Computed values

PBEsol predicts that Hf2Ag (I4/mmm) (+1.5% isotropic strain within the (001) plane) has an atomic volume of 20.1 Å^3/atom.

SevenNet-0+D3(BJ) (machine-learned potential) predicts that LiBaGaF6 (P-31c) has an atomic volume of 14.9 Å^3/atom.

GFN1-xTB (tight binding) gives ordered Si0.5Ge0.5 (P63/mmc) a D(E) averaged from about 0.2 eV below to about 0.2 eV above EF of 0.463 states/eV per atom, an average vF of 6.431 10⁵ m/s, a modulus of rigidity (Hill average) of 33.81 GPa, a VRH Young's modulus of 91.55 GPa and an energy relative to the Cm phase of 382.7 meV per atom.

PBEsol gives ordered Si1.5Ge0.5C (Imm2) (under uniaxial strain of -0.8% in the [100] direction) a length of lattice vector a of 3.179 Å, a unit-cell parameter b of 10.16 Å, a cell parameter along the c axis of 4.828 Å, a mass density of 3.854 g/cm^3, an avg. NN distance rNN of 1.985 Å and a minimum distance from C to its nearest neighbors of 1.910 Å.

PBE gives Sn2PbSi (R3m) an enthalpy of formation of 0.22 eV atom⁻¹.

PBE predicts that a two-dimensional crystal of Bi2Se3 has an E_vac − E_VBM of 5.97 eV.

r²SCAN gives KFe2BiAs (I4mm) ((100) biaxial strain, ε∥ = +2.25%, ε⊥ = 0) a total magnetic moment per atom of 0.84 μB per atom.

PBEsol predicts that a two-dimensional crystal of Hf2ZrS2Se4 (uniaxial strain of +0.75% in the sheet plane, transverse to the shortest primitive vector) has an E_vac − E_VBM of 5.66 eV.